PBE gives B20 NiSi (space group P2<sub>1</sub>3) a mean density of states in a window of roughly ±0.2 eV centred on E<sub>F</sub> of 0.346 states/eV per atom.